| Compound | Symmetry | Case | Method | Remark | Result |
|---|---|---|---|---|---|
| the reaction CF2CCHC(CF2)OH* → CF2CCHC(CF2)O* + H* on Al/Cu-terminated θ-CuAl2(101) | - | - | optB88-vdW//rev-vdW-DF2 | not checked against measurements | reaction energy (each species adsorbed separately) -0.97 eV |
| SiO₂/Si₃N₄ | - | Si atom (bonded to 3 N at 1.74 to 1.77 Å and 1 Se at 2.19 Å; bonded to the added Se; 6.0 Å into the amorphous Si3N4 from the other interface) at an N dangling bond (backed by two Si) with Se in place of the N (charge 0; 5.6 Å into the amorphous Si3N4 from the interface) in a stack | PBEsol ΔSCF on HSE06 geometries | atoms' shifts narrowly missed their lab check; one small model of the interface; the frozen core made Si's shifts 12% too large in test molecules | core-level Si 2p binding-energy shift (relative to the same atom without the defect) -0.32 eV; initial-state part of the Si 2p shift (relative to the same atom without the defect) -0.01 eV; final-state (screening) part of the Si 2p shift (relative to the same atom without the defect) -0.31 eV |
| wurtzite InN | P6₃mc, no. 186 | Re replacing In (ReIn) | r2SCAN with HSE06 band edges + a hydrogenic model with r2SCAN's band mass | an unsure finite-size correction; spin-orbit coupling matters here, and is left out; less sure for a partly filled d or f shell; this method missed its lab check | transition level above valence band (+1/0) 0.67 eV; transition level below conduction band (+1/0) 0.01 eV |
| AgCl (100) surface | - | top Ag atom (originally bonded to 4 Cl) carrying 1 hfac (the surface has 1 Cl fewer), 1.81 nm² surface cell | r2SCAN+rVV10 | includes a rearrangement of the surface; the whole slab distorted, so it may not be the real surface | Bader charge of the Ag atom 0.67 e; total Bader charge of the ligands -0.81 e; outward displacement of the Ag atom 0.16 Å; length of the Ag atom's shortest bond to the surface 2.69 Å; number of the Ag atom's remaining bonds to the surface 3 |
| α-cristobalite SiO2(101) with 4.9 single silanols per nm² | - | N atom (in a molecule with no bond to the surface; bonded to 2 H and C; accepting an H bond from O, donating an H bond to O) of intact adsorbed tBuNH2, coverage 0.61 per nm² | HSE06 ΔSCF on r2SCAN+rVV10 geometries | not checked against measurements | core-level N 1s binding-energy shift (relative to N bonded to 2 H and C in gaseous tBuNH2) 0.48 eV |
| vapor-phase oxidative addition (OA) step CoH(PF₃)₃ + Si₂H₆ → CoH(SiH₃)₂(PF₃)₃ | - | - | ωB97M-V//ωB97X-D3(BJ) | this method missed its lab check on transition metals' reaction enthalpies | reaction enthalpy at 298 K -153.3 kJ/mol; Gibbs energy of reaction at 100 °C and 1 bar -82.3 kJ/mol; Gibbs energy of reaction at 200 °C and 1 bar -63.3 kJ/mol; Gibbs energy of reaction at 300 °C and 1 bar -44.5 kJ/mol; Gibbs energy of reaction at 400 °C and 1 bar -25.8 kJ/mol |
| clean Pt(111) | - | ordered monolayer of the thiol C2H6S (R-SH → RS* + ½ H2, R = ethyl), 5 molecules/nm², 1 per cell | rev-vdW-DF2 | - | mean number of bonds to the surface 2 per molecule; mean bond length from the molecule's S to the surface's Pt 2.31 Å |
| monoclinic ZrO₂ | P2₁/c, no. 14 | defect pair of C replacing O and Mg replacing Zr (CO–MgZr), charge 0, spin 1, on the O site with 3 Zr at a mean 2.09 Å, about C1 symmetry, nucleus: Mg with 6 O at 2.00 to 2.34 Å and 1 C at 2.40 Å, part of the defect, 2.4 Å from the atom with the most spin | PBEsol on HSE06 geometries | the isotropic part lacks core polarization | isotropic ²⁵Mg hyperfine coupling a 0.56 MHz; axial ²⁵Mg hyperfine coupling b (A∥ = a + 2b) -0.25 MHz |
| Cu thermal ALD process [CuCl]3/Si₂H₆ on Cu(111) | - | doses: 10 Pa for 2 s then 100 Pa for 10 s, with 5 s purges | a mean-field microkinetic model on optB88-vdW//rev-vdW-DF2 (worse than guessing on published processes) | this model missed its lab check; growth may be false or begin too cold, as the functionals may put it too far downhill; some by-products' volatility is assumed; unlimited, CVD-like growth from an endless supply of gas, with solid Si favoured; growth counts as unlimited only by its amount, and may be saturated | net Cu growth per cycle (100 °C) 33 atoms/nm² |
| the aqueous oxidation of the Si-H bond of Si(CH3)3-H (a cluster model of hydrogen-rich SiC or SiCO) by HO2⁻ | - | 3 further explicit waters, etchant at 1 mol/L, multistep oxidation | LC-ωPBE-D3(BJ)/SMD//B3LYP-D4 | this method missed its lab check | Gibbs energy of the product complex relative to the separated reactants (25 °C) -425.7 kJ/mol |
| amorphous indium gallium zinc oxide with an atomic ratio of In:Ga:Zn = 2:1:2 | - | In atom (neighbours O at 2.11, 2.13, 2.18, 2.20 and 2.24 Å; H at 1.90 Å; nearest metal Zn at 2.84 Å; 1.9 Å from the defect) at two interstitial H from a split H2 (charge 0; as one H on metal and a hydroxyl; the metals nearest to either H are In at 1.9 Å, Zn at 2.4 Å, Zn at 2.4 Å, Zn at 2.5 Å and Zn at 2.5 Å) | r2SCAN ΔSCF | not checked against measurements; a learned potential made the glass | core-level In 3d binding-energy shift (relative to its element's mean in the defect-free film) -0.42 eV |
| amorphous indium gallium zinc oxide with an atomic ratio of In:Ga:Zn = 4:1:1 | - | O atom (bonded to 1 In, 1 Ga and 1 Zn; 3.51 Å from the defect) at an O vacancy (charge +2; the missing O was bonded to 2 In and 1 Ga; nearest metals In at 2.5 Å, Ga at 2.6 Å, In at 2.6 Å, In at 3.2 Å and In at 3.5 Å) | HSE06 on r2SCAN geometries | such values missed their lab check; a learned potential made the glass | quadrupole coupling C_Q of ¹⁷O 5.08 MHz |
| C–H-terminated 4H-SiC(0001̄) (one H on each outermost C) | - | recoil ejection of Si from the surface, 0.98 nm² slab at 0 K, Si launched at 17.81 eV along the outward normal from 1.70 Å below the top atom, 4 bonds to substrate C, single run | r2SCAN molecular dynamics | - | magnetic moment within the Si's atomic spheres (at 4.98 fs) 0.00 μB; magnetic moment within the Si's atomic spheres (at 10.49 fs) 0.18 μB; magnetic moment within the Si's atomic spheres (at 15.54 fs) 0.26 μB; magnetic moment within the Si's atomic spheres (at 22.23 fs) 0.21 μB; magnetic moment within the Si's atomic spheres (at 30.23 fs) 0.01 μB; magnetic moment within the Si's atomic spheres (at 39.55 fs) 0.06 μB |
| aqueous Ge-O scission with HF as the etching species (Ge(OH)-OGeOH cluster for GeO) | - | 3 additional explicit H₂O, etchant at 1 mol L⁻¹, associative reaction path | PBE0-D3(BJ)/SMD//B3LYP-D4 | this method missed its lab check | Gibbs energy of the reactant complex relative to the separated reactants (25 °C) 17.7 kJ/mol; Gibbs energy of the first intermediate relative to the separated reactants (adduct, 25 °C) -31.6 kJ/mol; Gibbs energy of the second transition state relative to the separated reactants (2 H transfers, 25 °C) -15.8 kJ/mol; Gibbs energy of the second intermediate relative to the separated reactants (adduct, 25 °C) -24.6 kJ/mol; Gibbs energy of the third transition state relative to the separated reactants (H transfer, 25 °C) -23.7 kJ/mol; Gibbs energy of the third intermediate relative to the separated reactants (adduct, 25 °C) -22.4 kJ/mol |
| bare Si(100) p(2x2) slab with tilted dimers | - | one impact of a neutral 50 eV Kr atom, incident at 90° to the surface plane, undeflected path 1.79 and 0.84 Å from Si atoms at the top and 1.4 Å below it, respectively, target temperature 0 K, depth increasing inward from the highest host atom | r2SCAN molecular dynamics | one trajectory, not a mean | depth of the projectile (at 38.1 fs) 0.32 Å; depth of the projectile (at 39.6 fs) 0.45 Å; depth of the projectile (at 116.7 fs) 3.29 Å; depth of the projectile (at 314.7 fs) 3.99 Å; depth of the projectile (at 524.7 fs) 0.29 Å; depth of the projectile (at 704.7 fs) -2.50 Å |
| amorphous In-Ga-Zn oxide (In:Ga:Zn = 3:2:1) | - | O atom (bonded to 3 In and 1 Zn at 1.92 to 2.44 Å), defect-free, quenched sample 4 | r2SCAN with semicore states | such values missed their lab check; a learned potential made the glass | quadrupole coupling C_Q of ¹⁷O -2.58 MHz |